First-principles data

DD-r2SCAN + one-dimensional multiphonon theory with HSE06 coupling run on α-quartz SiO2 (space group P3221), Zr on Si's site next to Zr on Si's site, net spin 0 μB at charge 0 and 1 μB at charge -1, in a metastable form at charge -1 (remark: the same atoms are lower as another defect; the pair isn't bound at some charges; one vibration describes it poorly; such values missed their lab check badly, and real capture can be far faster) finished: electron capture cross-section σ_n at 300 K via direct multiphonon emission, defect charge q = 0 before capture = 4.6e-14 cm²
PBEsol ΔSCF on r2SCAN geometries run on TaN(001)/a-Al2O3/TaN(001) stack with 4.8 extra O atoms per nm², Al atom (bonded to 5 O at 1.90 to 1.97 Å and 1 F at 1.91 Å; bonded to the added F; 4.0 Å into the amorphous Al2O3 from the electrode's outer plane) at F on O's site (2.1 Å into the amorphous Al2O3 from the electrode's outer plane) in a stack (remark: atoms' shifts narrowly missed their lab check; one small model of the interface; the stack has a lower, rebuilt form; the frozen core made Al's shifts 12% off in test molecules) finished: Al 2p CLS vs. the same atom with the defect absent = 0.47 eV, initial-state Al 2p binding energy shift relative to the same atom in the defect-free structure = 0.31 eV, Al 2p ΔBE, final-state part (with defect minus without, same atom) = 0.16 eV
hybrid DFT (HSE06) run on F on O's site in a stack of monoclinic HfO2(010) between TiN(001) electrodes with 3.7 more O per nm², 7.4 Å from the electrode's outer plane at interface 1, in the monoclinic HfO2, at a site bonded to 3 Hf, 9.4×10¹³ per cm² (remark: one site in one model; the charge is unsure) finished: charge state of the defect when the electrode sets the Fermi level = 1 e
hybrid DFT (HSE06) run on O vacancy near an interface of the ZrO2/SiO2/Si(001) stack, second SiO2/ZrO2 interface (3), 0.8 Å into the amorphous SiO2, mixed site with 1 Si and 2 Zr bonds (remark: one site in one model) finished: total spin magnetization in charge state +2 = 0.00 μB, smallest Zr-Zr interatomic distance across the vacant site (charge state +2) = 3.53 Å
optB88-vdW on rev-vdW-DF2 geometries run on bare Ag(111), ordered monolayer of the phosphonic acid C11H26NO3P (R-PO(OH)2 → RPO3H* + ½ H2, R = 11-aminoundecyl), 3.47 molecules per nm², 1 per cell (remark: not checked against measurements) finished: per-molecule reaction energy ΔE_r (from the uncoated surface and gaseous reactant, ΔE_r < 0 favorable) = -2.52 eV
hybrid DFT (HSE06) run on wurtzite aluminum nitride, germanium–titanium complex (Ge_Al–Ti_Al), charge -1, spin 1/2, about Cs symmetry, nucleus: Ti with 4 N at 1.88 to 2.20 Å and 1 Ge at 2.62 Å, part of the defect and with the most spin (remark: transition-metal guests' couplings missed their lab check; much of the isotropic part may be the PAW potential's error; the orbital term is left out, and may be large) finished: ⁴⁷Ti hyperfine matrix eigenvalue with the smallest absolute value = 20.6 MHz, intermediate-magnitude principal value of the ⁴⁷Ti hyperfine tensor = 21.9 MHz, principal value of A(⁴⁷Ti) with the largest magnitude = 63.7 MHz, core correction A_1c to the isotropic ⁴⁷Ti HFCC = 50.1 MHz
RPBE//rev-vdW-DF2 run on the reaction cyclo[CH(SiH)CHCHCHCH]* → cyclo[CH(Si)CHCHCHCH]* + H* on Si/Ti-terminated Ti5Si3(0001) (remark: not checked against measurements; the program warned about an electronic state) finished: reaction energy relative to isolated adsorbed species, without coadsorbate interactions = -0.83 eV
LAK on r2SCAN geometries run on non-crystalline In–Ga–Zn oxide with [In]:[Ga]:[Zn] = 3:2:1, O atom (bonded to 1 In, 2 Ga and 1 Zn; 2.84 Å from the defect) at an O vacancy holding two H (charge 0; as two H on metals; the missing O was bonded to 1 In and 2 Ga; nearest metals Ga at 2.1 Å, In at 2.1 Å, Ga at 2.4 Å, Ga at 3.2 Å and In at 3.7 Å) (remark: such values missed their lab check; a learned potential made the glass) finished: ¹⁷O quadrupole coupling constant (C_Q) = 1.92 MHz
r2SCAN-D4/SMD//B3LYP-D4 run on aqueous cleavage of the Si-O bond of Si(CH3)2-O in the ring Si(CH3)2O(SiH2O) (a cluster model of a low-k organosilicate) by water (helped by H3PO4), microsolvated by 3 extra waters, 1 mol/L etchant, associative route (remark: this method missed its lab check; a structure keeps a stray imaginary mode) finished: free energy of the product complex with respect to the isolated reactants at 25 °C = -84.8 kJ mol⁻¹
DFT (r2SCAN) run on heavily Zn-doped GaAlAs2 (P-4m2) with 3.12% substitution on the Al sublattice (3.4×10²⁰ cm⁻³), periodically doped ordered alloy, neutral impurities, r2SCAN cell parameters from before doping, excluding SOC (remark: not checked against measurements) finished: rigid-band E_V − E_F of the undoped host at the same hole density = 0.122 eV, rigid-band density of states at the Fermi level of the undoped host at the same hole concentration = 4.7e+21 per eV per cm³
harmonic transition-state theory on rev-vdW-DF2 run on the reaction SiH(CH3)3* → Si(CH3)3* + H* on Mo(110) precovered with 5.3 Br per nm², 1.12 nm² cell (remark: this method missed its lab check on clean surfaces' barriers; the layer rearranges into a higher form than its reference, and a lower one may exist; any barrier to entering the layer is left out; may be too fast, as any rise to the separated fragments isn't counted) finished: base-10 logarithm of the reaction probability per incident gas molecule at 300 °C, if not blocked by the layer = -2.4
LAK with a full core hole on r2SCAN geometries run on amorphous InGaZnO4 (cooled at 3 K/ps), O atom (of a hydroxyl; neighbours Zn at 2.02 Å (which has 4 O), In at 2.15 Å (6 O), In at 2.46 Å (6 O); H at 0.969 Å; 0.97 Å from the defect) at interstitial H (charge +1; as a hydroxyl; nearest metals Zn at 2.4 Å, In at 2.6 Å, In at 2.7 Å, In at 2.8 Å and In at 2.8 Å), 1 eV broadening, energy scale calibrated to ZnO's measured peak (remark: such values missed their lab check; a learned potential made the glass) finished: X-ray absorption onset E_onset at the O K edge (0.25 Mb criterion) = 533.56 eV, O K-edge XAS intensity-weighted average energy (IWAE, 528–548 eV) = 539.39 eV, E_peak (O K-edge XAS, peak 1 of 2) = 535.4 eV, O K-edge NEXAFS peak energy (2nd peak out of 2) = 541.6 eV